DFT-r2SCAN predicts that the 12 non-hydroxyl O atoms (those within 4 Å of the defect) at interstitial H (charge +1; as a hydroxyl; nearest metals In at 2.6 Å, In at 2.7 Å, Ga at 3.0 Å, Ga at 3.1 Å and Zn at 3.1 Å) in amorphous InGaZnO4 of low density (5.24 g/cm³) (remark: not checked against measurements; a learned potential made the glass; without the cell's charged background, about 0.2 eV higher per unit of positive charge) has an average initial-state O 1s core-level binding energy shift relative to the same atoms in the defect-free structure of 0.09 eV.
r2SCAN+rVV10//rev-vdW-DF2 gives an adlayer of CH2CHCHCH2 on Ir(211) (1.09 nm² cell) (remark: a forced packing, past saturation) a mean energy of adsorption per adsorbed species at 4.6 nm⁻² (more negative = stronger binding, zero = unbound) of -1.93 eV and a mean energy of adsorption per adsorbed species at 5.5 nm⁻² (more negative = stronger binding, zero = unbound) of -1.20 eV.
B2GP-PLYP-D3(BJ)//ωB97X-D3(BJ) predicts that the gas-phase ion-pair formation e⁻ + Hf(NMe2)3(NEtMe) → Hf(NMe2)3⁺ + NEtMe⁻ + e⁻ (remark: not checked against measurements) has a thermochemical threshold at 0 K of 8.80 eV.
r2SCAN on r2SCAN+rVV10 geometries gives a Hf atom (in C6H17HfN2O; bonded to 2 N and O, and to 3 O of the surface) of the adsorbed product of the step O-Hf(NEtMe)3* + H2O → O-Hf(NEtMe)2(OH)* + HNEtMe (earlier: Hf(NEtMe)4 binds at O-H and loses NEtMe as HNEtMe) on OH-terminated m-HfO2(001) (7.6 bridging OH nm⁻²) (coverage 0.95 per nm²) (remark: the product may have lower forms) an initial-state Bader charge of Hf (no core hole) of 2.55 e, a Bader charge of Hf with the core hole (hole charge included) of 2.61 e and a Bader electrons gained by the adsorbate upon core-hole creation (overestimates the charge transfer) of 0.31.